formula  space group  case  method  remark  energy of formation [eV]
IrMoTi2Si4  Pm  neutral Ir-on-Mo antisite defect, vs. pure elements, 32 atoms/cell  PBE  -  -0.53
Zn2SSe  Cm  neutral S vacancy (site 1 of 3), vs. pure elements, 36 atoms/cell  WC  -  3.87
pyrite-type palladium diantimonide  -  neutral Sb-on-Pd antisite defect, Pd-rich case, periodic cell with 24 atoms  PBEsol  -  2.65
YNbSi4  Amm2  neutral C interstitial, 30-atom cell, from the pure elements  PBE  doubtful: it includes the strain energy of another functional's geometry  2.86